Formula	Symmetry	Case	Method	Remark	Result
Zr5FeZn4	P4/mmm	(110) surface, 9.2 Å film	r2SCAN+rVV10	-	calculated bandgap 0.00 eV
monoclinic Sn3Cr2Si	C2, monoclinic	-	DFT-PBEsol	not the ground state; doubtful: the cell and its end members may not have kept one structure	energy relative to the composition-weighted average of CrSi2 and CrSn2 in their Fddd forms 189.4 meV/atom
NiWO4	P2/c	Y substituting for W, 1 in 4	DFT-PBEsol	not the ground state	substitution energy E_sub -0.23 eV
MnGa2O4	C2/m	(110) surface, 14.3 Å film	r2SCAN+rVV10	not the ground state	electron affinity χ 3.86 eV
monoclinic In2Au6Pd	C2/m, monoclinic	(0 0 1) surface, thickness t = 8.0 Å	TM	-	average DOS within approximately ±0.2 eV of the Fermi level 0.365 states/eV per atom
YAu2Ga2	P4/nmm	(100) surface, 6.4 Å film	HISS	doubtful: it includes the strain energy of another functional's geometry	E_surf 1.21 J/m²
ScTi2Ga4	I4/mmm	neutral Ga vacancy, 28-atom cell, from the pure elements	DFT-PBEsol	-	energy of formation 2.41 eV
rhombohedral Cu3LaS3	R-3, rhombohedral	Se_{S} defect, substituted fraction x = 1/12	DFT-HSE06	-	calculated largest Eg near the Fermi energy 2.161 eV; calculated gap between the highest occupied and lowest unoccupied levels 2.161 eV
tetragonal GaNi14V	P4/mmm, tetragonal	neutral Va_{Ni} defect (site 5 of 5), 32-atom supercell	r2SCAN+rVV10	doubtful	average DOS within approximately ±0.4 eV of the Fermi level 0.997 states/eV per atom; spin polarization near the Fermi level -62.34 %; M_tot per cell 12.52 μB; maximum local spin moment 0.957 μB
Bi2O2S	Pnnm	(100) surface, 3.8 Å film	r2SCAN+rVV10	-	valence band maximum below the vacuum level 5.14 eV
monoclinic Ca5N2SeS	Cm, monoclinic	-	DFT-PBEsol	-	cell volume per atom 20.7 Å³/atom
tetragonal Al2Ga5PAs6	I-4m2, tetragonal	neutral P_{As} defect (site 2 of 3), 28-atom supercell	DFT-PBEsol	-	mean radial displacement of the defect's first coordination shell (positive outward) -0.062 Å; largest host-atom relaxation distance 0.063 Å